Simulation summary

ZnBr2 in I41/acd, tetragonal
functional: r²SCAN+rVV10 and r²SCAN
centre of the most intense infrared absorption band: 196 1/cm
maximum IR mode intensity: 77.4 km/mol
total IR intensity: 254 km/mol
maximum polar-mode LO frequency ω_LO: 243 1/cm

ScBaSe2F in P4/mmm, tetragonal
functional: r2SCAN
centre of the most intense infrared absorption band: 178 1/cm
maximum IR mode intensity: 1212 km/mol
total IR intensity: 2861 km/mol
maximum polar-mode LO frequency ω_LO: 438 1/cm

GaScBa2Te5 in Cmc21, orthorhombic
functional: r²SCAN+rVV10 and r²SCAN
centre of the most intense infrared absorption band: 155 1/cm
maximum IR mode intensity: 764 km/mol
total IR intensity: 2108 km/mol
maximum polar-mode LO frequency ω_LO: 240 1/cm

wurtzite BeO in P63mc
functional: r2SCAN
centre of the most intense infrared absorption band: 736 1/cm
maximum IR mode intensity: 1105 km/mol
total IR intensity: 1693 km/mol
maximum polar-mode LO frequency ω_LO: 1112 1/cm
experiment: zone-centre LO phonon = 1095 cm⁻¹ (wurtzite, single crystal, E1)

BaAsS3 in P21/c, monoclinic
functional: r²SCAN+rVV10 and r²SCAN
centre of the most intense infrared absorption band: 429 1/cm
maximum IR mode intensity: 209 km/mol
total IR intensity: 1055 km/mol
maximum polar-mode LO frequency ω_LO: 460 1/cm

CoBaTeO6 in C2, monoclinic
functional: r²SCAN+U and HSE06
centre of the most intense infrared absorption band: 434 1/cm
maximum IR mode intensity: 1029 km/mol
total IR intensity: 5422 km/mol
maximum polar-mode LO frequency ω_LO: 720 1/cm

SbF5 in C2/c
functional: r²SCAN+rVV10 and r²SCAN
centre of the most intense infrared absorption band: 464 1/cm
maximum IR mode intensity: 268 km/mol
total IR intensity: 1126 km/mol
maximum polar-mode LO frequency ω_LO: 749 1/cm

IrSbS in Pca21
functional: r2SCAN
centre of the most intense infrared absorption band: 207 1/cm
maximum IR mode intensity: 125 km/mol
total IR intensity: 509 km/mol
maximum polar-mode LO frequency ω_LO: 365 1/cm

TiCs2F6 in P-3m1, trigonal
functional: r2SCAN
centre of the most intense infrared absorption band: 558 1/cm
maximum IR mode intensity: 1589 km/mol
total IR intensity: 2799 km/mol
maximum polar-mode LO frequency ω_LO: 647 1/cm

TaN in I41md, tetragonal
functional: r2SCAN
centre of the most intense infrared absorption band: 528 1/cm
maximum IR mode intensity: 740 km/mol
total IR intensity: 989 km/mol
maximum polar-mode LO frequency ω_LO: 579 1/cm

Sr2InGaS5 in Cmc21
functional: r2SCAN
centre of the most intense infrared absorption band: 200 1/cm
maximum IR mode intensity: 555 km/mol
total IR intensity: 3304 km/mol
maximum polar-mode LO frequency ω_LO: 401 1/cm

Al2AuCuTe4 in I-4, tetragonal
functional: r²SCAN+rVV10 and r²SCAN
centre of the most intense infrared absorption band: 313 1/cm
maximum IR mode intensity: 742 km/mol
total IR intensity: 1662 km/mol
maximum polar-mode LO frequency ω_LO: 329 1/cm

IrMgBiO6 in P-31c, trigonal
functional: r²SCAN and PBEsol+U
centre of the most intense infrared absorption band: 597 1/cm
maximum IR mode intensity: 3976 km/mol
total IR intensity: 16877 km/mol
maximum polar-mode LO frequency ω_LO: 617 1/cm

YLu7O12 in I212121, orthorhombic
functional: r2SCAN
centre of the most intense infrared absorption band: 291 1/cm
maximum IR mode intensity: 2103 km/mol
total IR intensity: 14947 km/mol
maximum polar-mode LO frequency ω_LO: 618 1/cm

Bi2Se2S in R3m, rhombohedral
functional: r²SCAN+rVV10 and r²SCAN
centre of the most intense infrared absorption band: 80 1/cm
maximum IR mode intensity: 2077 km/mol
total IR intensity: 3123 km/mol
maximum polar-mode LO frequency ω_LO: 246 1/cm

Al3Li4Ge3O12Cl in P-43n, cubic
functional: r2SCAN
centre of the most intense infrared absorption band: 815 1/cm
maximum IR mode intensity: 5266 km/mol
total IR intensity: 12062 km/mol
maximum polar-mode LO frequency ω_LO: 908 1/cm

MgCu2GeTe4 in I-42m, tetragonal
functional: r²SCAN+rVV10 and r²SCAN
centre of the most intense infrared absorption band: 242 1/cm
maximum IR mode intensity: 499 km/mol
total IR intensity: 1019 km/mol
maximum polar-mode LO frequency ω_LO: 274 1/cm

orthorhombic LaFeO3 in Pnma
functional: r²SCAN+U and HSE06
centre of the most intense infrared absorption band: 266 1/cm
maximum IR mode intensity: 687 km/mol
total IR intensity: 5533 km/mol
maximum polar-mode LO frequency ω_LO: 650 1/cm

CsC4O3N2H4I in P-1, triclinic
functional: r2SCAN
centre of the most intense infrared absorption band: 3189 1/cm
maximum IR mode intensity: 3163 km/mol
total IR intensity: 9529 km/mol
maximum polar-mode LO frequency ω_LO: 3235 1/cm

RbHfF5 in Cmce
functional: r2SCAN
centre of the most intense infrared absorption band: 461 1/cm
maximum IR mode intensity: 382 km/mol
total IR intensity: 1798 km/mol
maximum polar-mode LO frequency ω_LO: 590 1/cm

C16H12CoN8 in P-1, triclinic
functional: r²SCAN+rVV10 and HSE06
centre of the most intense infrared absorption band: 2243 1/cm
maximum IR mode intensity: 5689 km/mol
total IR intensity: 12441 km/mol
maximum polar-mode LO frequency ω_LO: 3516 1/cm

rock-salt BaO in Fm-3m, cubic
functional: r2SCAN
centre of the most intense infrared absorption band: 103 1/cm
maximum IR mode intensity: 1500 km/mol
total IR intensity: 1500 km/mol
maximum polar-mode LO frequency ω_LO: 404 1/cm
experiment: zone-centre LO phonon = 425 cm⁻¹ (cubic)

ScLa3O6 in Cmc21, orthorhombic
functional: r2SCAN
centre of the most intense infrared absorption band: 263 1/cm
maximum IR mode intensity: 900 km/mol
total IR intensity: 8973 km/mol
maximum polar-mode LO frequency ω_LO: 647 1/cm

Lu2Ge2O7 in C2/m, monoclinic
functional: r2SCAN
centre of the most intense infrared absorption band: 721 1/cm
maximum IR mode intensity: 1635 km/mol
total IR intensity: 7702 km/mol
maximum polar-mode LO frequency ω_LO: 1029 1/cm